1. glassy InGaZnO4, O atom (bonded to 1 In and 2 Ga; 3.00 Å from the defect) at an O vacancy holding one H (charge +1; as H on metal; the missing O was bonded to 1 Ga and 3 Zn; nearest metals Zn at 1.8 Å, Zn at 1.9 Å, Zn at 2.6 Å, Ga at 3.0 Å and In at 3.4 Å): LAK on r2SCAN geometries (remark: such values missed their lab check; a learned potential made the glass) quadrupole coupling C_Q of ¹⁷O 5.60 MHz